Calculated properties

HSE06 on r²SCAN geometries predicts that a Zn atom (neighbours O at 1.96, 1.96 and 2.08 Å; nearest metal Zn at 2.89 Å; 1.95 Å from the defect) at an O vacancy holding one H (charge 0; as H on metal; the missing O was bonded to 1 Ga and 2 Zn; nearest metals Ga at 1.8 Å, Zn at 1.9 Å, Zn at 2.1 Å, Zn at 2.8 Å and Zn at 3.8 Å) in low-density a-InGaZnO4 model with ρ = 5.24 g·cm⁻³ (remark: not checked against measurements; a learned potential made the glass; it may ionize in a larger cell; the isotropic part lacks core polarization; this form is never the stable one in HSE06) has a contact hyperfine coupling to the Zn-67 nucleus of 254 MHz, a smallest-magnitude principal value of the ⁶⁷Zn hyperfine tensor of 245 MHz, a principal ⁶⁷Zn HFCC (middle in magnitude) of 247 MHz and a largest-magnitude principal value of the ⁶⁷Zn hyperfine tensor of 269 MHz.
LAK on r²SCAN geometries predicts that a Zn atom (neighbours O at 1.89, 1.97 and 2.04 Å; nearest metal Ga at 2.61 Å; 2.54 Å from the defect) at an O vacancy holding one H (charge 0; as H on metal; the missing O was bonded to 2 Ga and 1 Zn; nearest metals Ga at 1.9 Å, Ga at 2.0 Å, Ga at 2.5 Å, Zn at 2.5 Å and Zn at 3.1 Å) in amorphous Ga-Zn oxide (Ga:Zn = 1:5) (remark: not checked against measurements; a learned potential made the glass; the isotropic part lacks core polarization; this form is never the stable one in HSE06) has a contact hyperfine coupling to the Zn-67 nucleus of 97.0 MHz, a smallest-magnitude principal value of the ⁶⁷Zn hyperfine tensor of 84.0 MHz, a principal ⁶⁷Zn HFCC (middle in magnitude) of 97.0 MHz and a largest-magnitude principal value of the ⁶⁷Zn hyperfine tensor of 109 MHz.